First-principles data

one-shot HSE06 on r²SCAN+rVV10 orbitals and geometries run on a free-standing (101) film of 4 cation layers cut from anatase (I41/amd) TiO2, 2×1 cell, with 1 × (O replaced by 2 Cl) on each face per 39 Å² cell (remark: not checked against measurements; these methods wrongly put other TiO2 phases below rutile) finished: energy relative to the bulk rutile (P42/mnm) phase and free HCl and H2O at 0 K = -4.8 meV per cation, energy of the crystal that it was cut from relative to the bulk rutile (P42/mnm) phase = -90.5 meV per cation